DFT results

| compound | symmetry | case | functional | calculated electronic band gap [eV] |
|---|---|---|---|---|
| W2MoS3Se3 | - | sheet, +3% biaxial strain in its plane | PBE0@PBE | 2.29 |
| MgCd2ZnO4 | No. 156 | (0001) biaxial strain, ε = -3% | HSEsol | 1.24 |
| KCrAs2O7 | No. 5 | - | r2SCAN | 2.50 |
| Pb8Cd2S5Te5 | No. 8 | +2% strain applied along the [100] axis | HSE06@PBE | 1.30 |